4H-SiC:Al (P63mc, [Al] = 1.0×10²¹ cm⁻³, 2.08% of C sites), periodic neutral impurity centers of 3m symmetry, hexagonal site with a first shell of 4 Si, pristine r2SCAN lattice vectors, non-SOC calculation by LAK on r2SCAN geometries (remark: not checked against measurements; another form is close in energy, and other methods may prefer it; the valence band edge is ill-defined) → calculated mean energy of the second-lowest minority-spin impurity band in the gap (above the valence band edge) 1.33 eV, calculated bottom of the second-lowest minority-spin impurity band in the gap (above the valence band edge) 1.24 eV, calculated top of the second-lowest minority-spin impurity band in the gap (above the valence band edge) 1.40 eV, filling of the second-lowest minority-spin impurity band in the gap 50 %, share on Al of the second-lowest minority-spin impurity band in the gap 21 %, contribution from atoms neighbouring the Al impurity to the second-lowest-lying minority-spin defect band in the gap 32 %
cubic nickel disilicide (space group Fm-3m, cubic), orientation-averaged, single crystal, diffuse surface scattering (p = 0) by r2SCAN + a Boltzmann size-effect model (remark: not checked against measurements; its bulk resistivity comes from a calculation that missed its lab check) → electrical resistivity as a 5 nm thin film at 295 K 25.5 micro-ohm cm, electrical resistivity as a 10 nm thin film at 295 K 18.7 micro-ohm cm, electrical resistivity as a 20 nm thin film at 295 K 15.1 micro-ohm cm, electrical resistivity as a 50 nm thin film at 295 K 12.8 micro-ohm cm
the reaction MoBr4(g) + CH3OH(g) → Mo(s) + CO(g) + 4 HBr(g) by ωB97M(2) with measured sublimation enthalpies (remark: the same calculation in ωB97M-V missed its lab check) → reaction enthalpy at 298 K 1.13 eV
amorphous 3:1:1 indium-gallium-zinc oxide, In atom (neighbours O at 2.08, 2.11, 2.21, 2.22 and 2.32 Å; nearest metal Zn at 3.19 Å; 2.2 Å from the defect) at an O vacancy (charge +2; the missing O was bonded to 3 In; nearest metals In at 2.2 Å, In at 2.2 Å, In at 2.7 Å, In at 3.4 Å and In at 3.6 Å) by LAK ΔSCF on r2SCAN geometries (remark: not checked against measurements; a learned potential made the glass; includes a lasting rearrangement of the glass; without the cell's charged background, about 0.2 eV higher per unit of positive charge) → ΔE$_B$(In 3d) with respect to the pristine-film In average 0.33 eV
reaction Ru(dmbd)* → Ru* + dmbd* on Ru/Si-terminated CsCl-type RuSi(110), dmbd: 2,3-dimethylbutadiene by RPBE//rev-vdW-DF2 (remark: this method puts whole depositions too far uphill) → reaction energy with each species adsorbed separately 1.52 eV
second transition state for cleavage of the Ge–O bond in the GeO$_2$ cluster model GeCl$_2$(OH)-OGeH$_3$ by OH⁻ in water, 3 further explicit waters, etchant at 1 mol/L, associative path; at this point: Ge-O forms by ωB97M-V/SMD//B3LYP-D4 → Ge-O Wiberg bond order (bond to the leaving group) 0.65, central Ge atomic charge (IAO) 1.44 e, IAO charge on the leaving O -0.93 e, forming-bond Ge–O Wiberg index 0.13
HF/Si(100) at a coverage of 6.8 HF per nm², starting from the clean p(2×2) buckled-dimer surface, simulation cell with a 1.18 nm² cross-section parallel to the surface by HSE06//r2SCAN+rVV10 (remark: a rebuilt layer, which a real surface needn't reach; r2SCAN+rVV10 missed its lab check on level shifts) → valence band maximum of the slab relative to vacuum -6.55 eV, E$_{CBM}$ − E$_{vac}$ of the slab -4.50 eV
gaseous SiH2(NCMe), NCMe: acetonitrile by PBE0-D3(BJ) → molecular dipole 7.08 D, HOMO energy, E$_{HOMO}$ -5.19 eV, calculated HOMO-LUMO energy gap 4.43 eV, zero-point vibrational correction 162.1 kJ mol⁻¹, absolute entropy at 298 K (standard state) 321 J/(mol K), strongest infrared absorption peak, harmonic wavenumber 2044 cm-1
tetragonal tungsten disilicide (space group I4/mmm, tetragonal), suspended 1.65 nm diameter [110]-oriented nanowire, 72 atoms/cell, cell formula W$_{24}$Si$_{48}$ by RPBE on rescaled r2SCAN geometries (remark: functionals differ widely on its moments; its moments gain little, and may vanish with more k-points) → electronic density of states at the Fermi energy, N(E$_F$) 0.499 states/(eV atom)
bare CoSi2(111), ending in a Si-Co-Si trilayer, surface Co atom (bonded to 7 Si, and to Zr of the adsorbate; 0.4 Å below the adsorbate-free surface's top heavy atom) beside intact adsorbed ZrCl4, coverage 0.91 per nm² by r2SCAN ΔSCF on r2SCAN+rVV10 geometries (remark: its lab check passed, but had no case like this; at best metastable, as a reacted form is lower) → Co 2p3/2 core-level shift with respect to the substrate line 0.17 eV, ΔBE_initial(Co 2p3/2) vs. substrate peak 0.29 eV, final-state relaxation term in BE(Co 2p3/2) − BE(substrate Co 2p3/2) -0.12 eV
hydroxylated monoclinic ZrO2(-111), with 4.5 bridging OH per nm², reaction butanal → C4H7O* + H* (as an enolate), 1.33 nm² cell, gas at 10 Pa by transition-state theory on optB88-vdW//r2SCAN+rVV10 (remark: r2SCAN+rVV10 missed its lab check on sticking probabilities; a by-product's leaving isn't counted; includes a rearrangement of the surface; the product can fall back, so it assumes a further step that takes 1 s; with estimated vibrations) → log10 of the net turnover frequency in s⁻¹ at 150 °C, neglecting competing reactions -5.4, log10 of the net turnover frequency in s⁻¹ at 250 °C, neglecting competing reactions -7.0, log10 of the net turnover frequency in s⁻¹ at 350 °C, neglecting competing reactions -8.3, log10 of the net turnover frequency in s⁻¹ at 450 °C, neglecting competing reactions -9.1
polar Pca2₁ phase of HfO$_2$ with 6.25 cat.% Al and compensating vacancies on 1.56% of O sites, -1% biaxially strained (111) film, disorder represented by a single Hf$_{30}$Al$_2$O$_{63}$ SQS, concerted polarization flip along the tetragonal pathway by r2SCAN+rVV10 (remark: not checked against measurements; the tetragonal structure is distorted) → polarization reversal barrier 48.3 meV per formula unit, energy of the switched state relative to the initial state, with the dopant sites unchanged 35.3 meV per formula unit, P$_{sp}$ (half the switching charge along c) 45.1 μC/cm², OOP spontaneous polarization 26.7 μC/cm²
a-Al$_3$O$_3$N, one He atom, one cell's bottleneck, ring atoms: 5 Al + 1 N + 4 O, center to nearest atom of undisturbed glass: 0.96 Å, shortest contact: He–Al 2.10 Å by PBE0-D3(BJ) on r2SCAN+rVV10 geometries (remark: not checked against measurements; a learned potential made the glass; bonds of the glass change) → E$_a$ for permeation (highest transition state on the easiest route through the glass vs. the free gas) 1.42 eV, overall diffusion barrier along the optimal minimum-energy path (MEP) through the glass, referenced to the lowest-energy site 0.97 eV
β-molybdenum monoboride (space group Cmcm, orthorhombic), c < a < b setting by PBEsol + Boltzmann transport with electron-phonon scattering (remark: the same calculation in r2SCAN missed its lab check) → ρ$_a$(295 K), phonon-limited 15.1 micro-ohm cm, phonon-limited electrical resistivity along b at 295 K 11.9 micro-ohm cm, electrical resistivity due to phonon scattering at 295 K, current along c 10.4 micro-ohm cm, phonon-limited ρ (295 K, from direction-averaged σ) 12.2 micro-ohm cm, phonon-limited electron mean free path at 295 K, calculated as ρλ divided by the phonon-limited resistivity 5.85 nm
hydroxylated bixbyite In2O3(111), with 3.4 bridging OH per nm², Hf atom (in C6H18HfN3; bonded to 3 N, and to 2 O of the surface) of the adsorbed product of the step O-H* + Hf(NMe2)4 → O-Hf(NMe2)3* + HNMe2, coverage 0.56 per nm² by r2SCAN ΔSCF on r2SCAN+rVV10 geometries (remark: its lab check passed, but had no case like this; its calibration, in a metal, may not carry over; the product may have lower forms; less sure for a transition metal in a compound) → Hf 4f7/2 XPS peak position on a binding-energy scale zeroed at the adsorbate-free surface's vacuum level and calibrated with one measured line 19.63 eV
Ag (space group Fm-3m), free-standing 3.05 nm thick (110) film, 21 atomic layers by DFT-r2SCAN → electronic density of states at the Fermi energy, N(E$_F$) 0.275 states/(eV atom)
LiRh2Ge (space group Fm-3m), r2SCAN structure by DFT-r2SCAN → ρ₀λ product (constant mean free path approximation) 11.0 ×10⁻¹⁶ Ω m²
HfCp2Me2 adsorbed on diamond(100)-(2×1), with one H on each dimer atom, adsorbed without dissociation, 0.99/nm² by r2SCAN+rVV10 → net charge of the adsorbed species by Bader partitioning -0.01 e, shift in the local vacuum level above the surface upon adsorption 0.11 eV
Ru(0001) with a quarter monolayer of atomic oxygen adsorbed at hcp hollows in a (2×2) arrangement, Cl atom (in ClP; bonded to P) of reacted PCl3 (split into ClP (on O and Ru) and 2 × Cl (on Ru)), 0.99 nm⁻² coverage by RPBE ΔSCF on r2SCAN+rVV10 geometries (remark: its lab check passed, but had no case like this; other products may be lower) → Cl 2p3/2 binding energy (referenced to the Fermi level, calibrated to one measured line) 198.62 eV
P42/nmc-phase Hf$_{0.5}$Zr$_{0.5}$O$_2$ whose cation sites are 3.12% Ba and whose O sites are 1.56% vacant, the vacancies compensating the dopant, in-plane lattice fixed to the polar phase's (111) plane at -3% biaxial strain, most stable orientation of this phase, one Zr$_{16}$Hf$_{15}$BaO$_{63}$ special quasirandom structure by r2SCAN+rVV10 (remark: this method missed its lab check; the tetragonal cell is distorted, and is tetragonal only on average) → ⟨ε^S⟩, static relative permittivity 28.9, strain-clamped static relative permittivity normal to the film, c axis at about 55° to the normal 34.5, smallest eigenvalue of the static ε$_r$ tensor at zero strain change 17.4, intermediate principal low-frequency dielectric constant at constant strain, ionic plus electronic 28.7, largest principal static ε$_r$ at constant strain 40.7
gas-phase reaction Hf(N(CH3)2)4 → Hf(N(CH3)2)3(CH3N) + CH3 by optB88-vdW//PBE0-D3(BJ) (remark: not checked against measurements) → heat of reaction, ΔH, at 298 K 317.3 kJ mol⁻¹
CH$_3$I* dissociation to CH$_3$* + I* on Si-terminated RhSi(011), a MnP-type structure indexed with b < a < c by harmonic transition-state theory on RPBE//rev-vdW-DF2 → log10(k$_1$/s⁻¹), forward step, T = 200 °C 5.2, log10(k$_1$/s⁻¹), forward step, T = 300 °C 6.4, log10(k$_1$/s⁻¹), forward step, T = 400 °C 7.3, log10(k$_{rev}$/s⁻¹) at 300 °C, per site at unit coverages -6.0, log10 of the reactive sticking coefficient at 300 °C -8.8
single Ru adatom on suspended graphene with a six-atom vacancy formed by removing one hexagonal ring, adatom binding site, substrate supercell of 66 atoms by r2SCAN+rVV10 → work function on the side with the atom 4.78 eV
gas-phase ion-pair formation e⁻ + TiCpF → TiF⁺ + Cp⁻ + e⁻ by PBE0-D3(BJ)//ωB97X-D3(BJ) (remark: not checked against measurements) → 0 K thermochemical threshold energy 9.60 eV
α-quartz SiO2 (space group P3221), P on Si's site next to a vacancy of O, charge 0, spin 1/2, about C1 symmetry, nucleus: P with 3 O at 1.60 to 1.64 Å, part of the defect, 2.62 Å from the atom with the most spin by PBEsol on HSE06 geometries (remark: the isotropic part lacks core polarization; in a test radical the isotropic part was over 25% off the all-electron value) → ³¹P isotropic hyperfine interaction a$_{iso}$ 1673 MHz, dipolar ³¹P hyperfine coupling T (A∥ = A$_{iso}$ + 2T) 72.9 MHz
CH$_3$N(CH)CH$_3$ adspecies on the Al termination of Al$_3$Ti(110) by rev-vdW-DF2 → shortest C-Al distance (adsorbate C, surface Al) 1.95 Å, shortest C-Ti distance (adsorbate C, surface Ti) 2.48 Å, shortest N-Al distance (adsorbate N, surface Al) 1.97 Å, longest carbon-nitrogen bond length in the adsorbate 1.51 Å
amorphous 1:1:4 indium-gallium-zinc oxide, Zn atom (bonded to 4 O; 3.22 Å from the defect) at an O vacancy holding two H (charge 0; as two H on metals; the missing O was bonded to 4 Zn; nearest metals Zn at 1.9 Å, Zn at 2.0 Å, Zn at 2.1 Å, Zn at 2.1 Å and Zn at 3.7 Å) by LAK on r2SCAN geometries (remark: such values missed their lab check; a learned potential made the glass; includes a lasting rearrangement of the glass) → electric quadrupole interaction constant C_Q(⁶⁷Zn) -20.0 MHz
cassiterite (stannic oxide), vacancy-hydrogen pair (V$_\text{Sn}$–H$_\text{i}$), charge -2, spin 1/2, about C1 symmetry, nucleus: O with 3 Sn at 2.07 to 2.08 Å, 2.65 Å from the atom with the most spin by r2SCAN on HSE06 geometries (remark: in a test radical the isotropic part was over 25% off the all-electron value) → ¹⁷O isotropic hyperfine coupling constant -14.8 MHz, oxygen-17 anisotropic hyperfine constant b, defined by A∥ = a + 2b -14.5 MHz
Cl-terminated Si$_{0.5}$Ge$_{0.5}$(100)-(2×1) surface with one Cl per dimer atom, etch step (*Si)2GeCl2 → the surface without it + GeCl2(g) (GeCl2 leaving; once the site has reacted with 1 Cl2), Ge site, starting bonds (Å): Cl 2.14, Cl 2.24, Si 2.37, Si 2.46, cell 1.22 nm² by r2SCAN+rVV10 (remark: this method missed its lab check on desorption; includes the strain of a crowded layer; one random arrangement of the alloy) → ΔE$_{rxn}$ (to separated products) 1.12 eV, desorption energy of the product molecule 0.32 eV
gas-phase dissociation Ni(CO)3(NMe3) → Ni(CO)2(NMe3) + CO by ωB97M-V//ωB97X-D3(BJ) (remark: not checked against measurements) → energy required to break the bond at T = 0 K 0.98 eV
gaseous ZrCl4(NCMe)⁺, doublet, cation of: (acetonitrile)tetrachlorozirconium by ωB97X-D3(BJ) → smallest zirconium–chlorine internuclear separation (central atom to ligand) 2.278 Å, longest Zr–Cl distance from the central atom to a ligand 2.469 Å, Zr–N interatomic distance 2.247 Å, smallest chlorine–zirconium–chlorine angle 63 °, maximum bond angle θ(Cl-Zr-Cl) 124 °, smallest angle between Zr–Cl and Zr–N bonds at the same Zr atom 83 °
wurtzite-structure GaN with 8.33% of its cation sites occupied by B, no applied stress, one SQS realization with cell contents Ga$_{44}$B$_4$N$_{48}$ by DFT (LDA) (remark: not checked against measurements) → k$_t$^2 1.1 %